Simulation summary

## film of Sc3W on ZrO2
r2SCAN results
remark: a learned potential made the glass
work function of the parted electrode: 3.13 eV
unrelaxed work of separation: 4.59 J/m²

## film of AuTi on ZrO2
r2SCAN results
remark: a learned potential made the glass
work function of the parted electrode: 3.71 eV
unrelaxed work of separation: 2.93 J/m²

## film of HfSr on Al2O3
r2SCAN results
remark: a learned potential made the glass
work function of the parted electrode: 2.58 eV
unrelaxed work of separation: 2.66 J/m²

## film of Co3Al on Al2O3
r2SCAN results
remark: a learned potential made the glass
work function of the parted electrode: 4.27 eV
unrelaxed work of separation: 1.63 J/m²

## film of Cr on HfO2
r2SCAN results
remark: a learned potential made the glass
work function of the parted electrode: 4.03 eV
unrelaxed work of separation: 3.07 J/m²

## Be3Ta on amorphous HfO2
r2SCAN results
remark: a learned potential made the glass
work function of the parted electrode: 4.09 eV
unrelaxed work of separation: 3.33 J/m²

## film of Mo3Ti on ZrO2
r2SCAN results
remark: a learned potential made the glass
work function of the parted electrode: 3.91 eV
unrelaxed work of separation: 3.33 J/m²

## film of CoSr on HfO2
r2SCAN results
remark: a learned potential made the glass
work function of the parted electrode: 2.59 eV
unrelaxed work of separation: 2.42 J/m²